Simulation summary

(0001) Fe$_{4}$CoAl$_{2}$ surface (R$\bar{3}$m, No. 166), film thickness 17.3 Å
functional: DFT (PBEsol)
density of electronic states g(E) within roughly 0.2 eV on either side of the Fermi level: 0.792 states/eV per atom
spin polarisation in the vicinity of the Fermi level: 10.39 %
maximum site-projected spin moment: 2.588 μ_B

Eu$_{2}$CoRu$_{3}$Si$_{4}$ (C222, No. 21)
functional: r2SCAN meta-GGA
density of electronic states g(E) within roughly 0.4 eV on either side of the Fermi level: 1.229 states/eV per atom
spin polarisation in the vicinity of the Fermi level: 64.26 %
Hill shear modulus: 77.86 GPa
polycrystalline Young's modulus (Hill): 189.8 GPa
Γ-point frequency of the computational cell's topmost phonon branch: 413.7 1/cm
maximum site-projected spin moment: 6.745 μ_B

(110) TaWMoSi$_{6}$ surface (I4mm, No. 107), film thickness 4.5 Å
functional: r2SCAN+SOC
theoretical energy gap: 0.0 eV

In$_{3}$Te (P4/mmm, No. 123)
functional: r2SCAN+SOC
remark: doubtful
density of electronic states g(E) within roughly 0.2 eV on either side of the Fermi level: 0.261 states/eV per atom

(010) Ta$_{5}$Ru surface (Cmmm, No. 65), film thickness 20.5 Å
functional: vdW-DF2
workfunction: 4.9 eV

orthorhombic perovskite NaUO$_{3}$, nitrogen on the oxygen site (4-fold site), 1 out of 24
functional: HSE06 hybrid DFT
remark: doubtful
theoretical maximum gap around the Fermi energy: 1.676 eV

zinc blende AlN, zirconium on the aluminum site, 1 out of 27
functional: CAM-B3LYP
remark: doubtful
M$_{tot}$ per cell: 0.250 μ_B
maximum site-projected spin moment: 0.058 μ_B

PtNiCuAl$_{3}$ (P3m1, No. 156), neutral copper-on-platinum antisite defect, relative to the pure elements, supercell of 36 atoms
functional: r2SCAN-L
remark: doubtful: it includes the strain energy of another functional's geometry
energy of formation: 1.6 eV